Computed values

1. NiAs-type CrSe(10$\bar{1}$0), 9.8 Å thin film: GGA-PBE (remark: not the ground state) density of states within about 0.2 eV of the Fermi level 0.415 states/eV per atom, spin polarisation near the Fermi level 65.42 %, largest spin moment on one atom 3.695 μB
2. β-Si$_{3}$N$_{4}$(0001), 5.9 Å thin film: PET-OMAD-S+D3(BJ) (machine-learned potential) surface energy 3.12 J/m² [observed: Si3N4 (phase not stated): mean surface energy = 1.8 J/m² (powder, clean, not oxidised)]
3. In$_{4}$ZnMgO$_{8}$ (F$\bar{4}$3m, No. 216): GGA-PBEsol volume 12.8 Å³ per atom
4. Ni$_{3}$Te$_{2}$(010) (P2$_{1}$/m, No. 11), 5.7 Å thin film: r²SCAN (remark: doubtful: it includes the strain energy of another functional's geometry) surface energy 0.78 J/m²
5. B4 MgSe(11$\bar{2}$0), 8.4 Å thin film: HSE06@PBE calculated smallest direct gap 3.786 eV [observed: bulk MgSe (zinc blende, F-43m): band gap = 4.05 eV (300 K)]
6. MgO(001), 4.2 Å thin film: GGA-PBE calculated band gap 3.30 eV [observed: bulk MgO (rock-salt, Fm-3m): band gap = 7.8 eV (approximate)]
7. Be2Cd2HgTe5 (R3m), (11-20) surface, 4.3 Å film: PBE+D3(BJ) electron affinity 2.83 eV
8. Hf5ZrNi3Pt3Ge6 (Pmm2): r²SCAN formation energy -0.93 eV per atom
9. InGaO3 (R3c), (11-20) surface, 5.3 Å film: GGA-PBEsol mean distance to the nearest neighbour 1.956 Å, distance between the film's outermost nuclei 4.338 Å, shortest distance between two atoms 1.868 Å
10. CoIr2 (P-3m1), (0001) surface, 6.4 Å film: WC density of states within about 0.2 eV of the Fermi level 1.647 states/eV per atom, spin polarisation near the Fermi level 20.41 %, largest spin moment on one atom 1.740 μB
11. In$_{2}$AuAgO$_{4}$(11$\bar{2}$0) (P$\bar{6}$m2, No. 187), 8.2 Å thin film: PBE+D3 density of states within about 0.2 eV of the Fermi level 0.092 states/eV per atom
12. ZrSn2PtSe8 (P2/m), sheet, 2 layers: LAK electron affinity 5.27 eV
13. oP10-FeB$_{4}$(010), 5.3 Å thin film: GGA-PBEsol (remark: doubtful) mean distance to the nearest neighbour 1.730 Å, distance between the film's outermost nuclei 4.645 Å, shortest distance between two atoms 1.620 Å
14. GaAl$_{5}$N$_{6}$(10$\bar{1}$0) (P31m, No. 157), 14.1 Å thin film: PBEsol+D3 ionization potential 5.92 eV
15. SnZrSe$_{4}$ (Imma, No. 74), neutral Zr on the Sn site, pure-element reservoirs, 24-atom supercell: PET-OMat-S (machine-learned potential) formation energy -3.08 eV
16. MnCoKAs$_{2}$ (I$\bar{4}$m2, No. 119), neutral Mn-site vacancy, 25-atom host supercell: GGA-PBEsol (remark: doubtful) mean outward shift of the defect site's first shell of neighbours -0.275 Å, largest shift of a host atom 0.304 Å
17. Ga$_{2}$PSb, (11$\bar{2}$0) surface slab, ~8 Å slab cut parallel to {110} of the cubic parent structure, with Bi occupying the outermost Sb sites: HSE ionization potential 4.91 eV
18. L12 Co$_{3}$Ti (Pm$\bar{3}$m, No. 221): GGA-PBEsol density of states within about 0.2 eV of the Fermi level 1.364 states/eV per atom, mean Fermi velocity 2.267 10⁵ m/s, spin polarisation near the Fermi level -36.54 %, largest spin moment on one atom 0.899 μB
19. β-TaNO (P21/c), F substituting for O, 1 in 8: SevenNet-0 (machine-learned potential) substitution energy 0.11 eV
20. rutile GeO$_{2}$, Fe dopant on a Ge site, with 12.5% iron: GGA-PBEsol lattice constant a 4.406 Å, lattice constant c 2.887 Å, mean distance from the doped site to its 6 nearest neighbours 1.870 Å, change in volume per atom -0.892 %
21. BeGeAs$_{2}$(11$\bar{2}$0) (P3m1, No. 156), 9.5 Å thin film: rSCAN ionization potential 5.36 eV
22. RbNaClI (P4mm), (110) surface, 12.9 Å film: GGA-PBE ionization potential 5.74 eV
23. NiPtIr$_{2}$Si$_{4}$ (Pm, No. 6), neutral Si-site vacancy (site 3 of 4), pure-element reservoirs, 32-atom supercell: vdW-DF-C09 (remark: doubtful: it includes the strain energy of another functional's geometry) formation energy 3.34 eV
24. Cs$_{2}$O(001) (Pnnm, No. 58), 10.5 Å thin film: HSEsol ionization potential 2.18 eV